BaPt4In6 (P-6m2) was studied in r²SCAN, where its nearest neighbours (Pt–In) equals 2.73 Å and its nearest neighbours (Ba–In) equals 3.48 Å.

orthorhombic Cu4O(AsO4)2 (Pnma) was studied in r²SCAN, where its nearest neighbours (As–O) equals 1.65 Å and its nearest neighbours (Cu–O) equals 1.86 Å.

Within r²SCAN, monoclinic Hf2IrZn (P21/m) is found to have a nearest neighbours (Hf–Ir) of 2.66 Å and a nearest neighbours (Ir–Zn) of 2.76 Å.

Within r²SCAN, rhombohedral BaAgF6 (R-3m) is found to have a nearest neighbours (Ag–F) of 1.97 Å and a nearest neighbours (Ba–F) of 2.95 Å.

Within r²SCAN, monoclinic Ca2Ag2In3 (C2/m) is found to have a nearest neighbours (Ag–In) of 2.81 Å and a nearest neighbours (Ca–Ag) of 3.15 Å.

tetragonal SrLa5Se8 (I-4) was studied in r2SCAN+rVV10, where its nearest neighbours (La–Se) equals 3.04 Å and its nearest neighbours (Sr–Se) equals 3.08 Å.

monoclinic Sr6Ga2RuO12 (C2/m) was studied in r²SCAN, where its nearest neighbours (Ru–O) equals 1.90 Å, its nearest neighbours (Ga–O) equals 1.92 Å and its nearest neighbours (Sr–O) equals 2.44 Å.

monoclinic Rb8Ni3O8 (C2/m) was studied in r2SCAN+U, where its nearest neighbours (Ni–O) equals 1.69 Å and its nearest neighbours (Rb–O) equals 2.78 Å.

YbIrIn5 (P4/mmm) was studied in r²SCAN, where its nearest neighbours (Ir–In) equals 2.76 Å, its nearest neighbours (In–In) equals 2.98 Å and its nearest neighbours (Yb–In) equals 3.22 Å.

tetragonal Y4AuAl3 (P4/mmm) was studied in r²SCAN, where its nearest neighbours (Y–Au) equals 3.10 Å and its nearest neighbours (Y–Al) equals 3.11 Å.

KMgVF6 (Imma) was studied in r2SCAN+U, where its nearest neighbours (V–F) equals 1.91 Å, its nearest neighbours (Mg–F) equals 1.93 Å and its nearest neighbours (K–F) equals 2.72 Å.

Within r2SCAN+rVV10, Cs3TlAs2 (Ibam) is found to have a nearest neighbours (Tl–As) of 2.81 Å and a nearest neighbours (Cs–As) of 3.57 Å.